Calculations on a 3-atom Sb cluster on bare ZrN(100) (lowest form found, unreacted with the surface) with GGA-PBEsol (remark: the same calculation in r2SCAN+rVV10 missed its lab check; the program warned about an electronic state) yield an energy to detach one atom as an isolated adatom of 0.12 eV. With rev-vdW-DF2, we obtain for a 6-atom Mg cluster on bare rutile TiO2(110) (lowest form found, unreacted with the surface) (remark: the same calculation in r2SCAN+rVV10 missed its lab check; a larger cell may hold a lower, longer shape; rests on an intact structure that is metastable against reacting with the surface; the program warned about an electronic state; depends on the slab's thickness) an energy to detach one atom as an isolated adatom of -0.75 eV. Calculations on In cluster with 5 atoms on Ir(111) (lowest form found, unreacted with the surface) with r2SCAN+rVV10 (remark: this method missed its lab check; a larger cell may hold a lower, longer shape) yield an energy to detach one atom as an isolated adatom of 0.12 eV. With RPBE, we obtain for a 4-atom Mg cluster on Ru(0001) (lowest form found, unreacted with the surface) (remark: the same calculation in r2SCAN+rVV10 missed its lab check; the program warned about an electronic state) an energy to detach one atom as an isolated adatom of -0.11 eV. Calculations on a supported cluster of 5 rhenium atoms on bare β-Si<sub>3</sub>N<sub>4</sub>(0001) (lowest form found, unreacted with the surface) with GGA-PBEsol (remark: the same calculation in r2SCAN+rVV10 missed its lab check; the program warned about an electronic state; the surface is metastable, as it has a lower form; the flat form isn't level) yield an energy to detach one atom as an isolated adatom of -0.21 eV.